DFT results

With r2SCAN, we obtain for Rb₂TlAlO₄ (I4̄, No. 82) a distance to the next valence band of 0.05 eV. Calculations on Rb₂BaSnO₄ (I4̄, No. 82) with r2SCAN yield a theoretical least direct gap with spin-orbit coupling of 3.03 eV. Calculations on SrLa₂Rh (R3m, No. 160) with r2SCAN yield a mean Bader basin volume (Sr) of 46.1 Å³, a mean Bader basin volume (La) of 36.7 Å³ and a mean Bader basin volume (Rh) of 33.4 Å³. With r2SCAN+rVV10, we obtain for RbTlSiTe₂S (C2/m, No. 12) an electron mass (along a) of 0.36 m_e, an electron mass (normal to the ab plane) of 1.2 m_e and an electron mass (along b) of 3.6 m_e. With r2SCAN, we obtain for La₂BiCuS₅ (Pnma, No. 62) a gap slope with pressure of -21.8 meV/GPa, a theoretical gap slope with log volume of 1.59 eV, a theoretical least direct gap slope with log volume of 1.59 eV and a hydrostatic bulk modulus of 73.0 GPa. Calculations on V₆GaSb (Pm3̄, No. 200) with r2SCAN yield an energy of formation of -0.23 eV per atom. With r2SCAN+rVV10, we obtain for Rb₂SrCl₆ (C2/m, No. 12) a nearest neighbours (Cl–Cl) of 2.07 Å, a nearest neighbours (Sr–Cl) of 2.86 Å and a nearest neighbours (Rb–Cl) of 3.18 Å. Calculations on TiNi₂Ru (P4/mmm, No. 123) with r2SCAN yield a plasma frequency of 4.48 eV, a rms Fermi velocity of 3.82 ×10⁵ m/s, a resistivity times mean free path of 10.2 ×10⁻¹⁶ Ω m², a lowest plasma frequency of 4.31 eV, a highest plasma frequency of 4.78 eV and a resistivity times mean free path along best axis of 9.17 ×10⁻¹⁶ Ω m².